{"formula": "CH2CHC(O)CHCCHC + O → CHCHC(O)CHCCHC + OH reaction with all species adsorbed on Ru(0001)", "xc": "harmonic transition-state theory on rev-vdW-DF2", "remark": "this method missed its lab check on barriers", "log10 of the forward reaction rate per site in s⁻¹ at unit coverages and 200 °C": -2.3, "log10 of the forward reaction rate per site in s⁻¹ at unit coverages and 300 °C": 0.4, "log10 of the forward reaction rate per site in s⁻¹ at unit coverages and 400 °C": 2.3, "log10 kb (s⁻¹ per site, unit coverages) at 300 °C": 3.8}